Formula  Symmetry  Case  Theory  Computed bandgap energy [eV]
scandium tin nitride ScSnN2  P4/mmm  -  WC  0.00
Mo3S4Se2  P3m1  -  HSE06+D3(BJ)  1.23
intermetallic MnCu5  Cmmm  on the lattice of MnNi5  DFT (PBEsol)  0.00
Y5OSe4  I4/m  -  DFT-LDA  0.00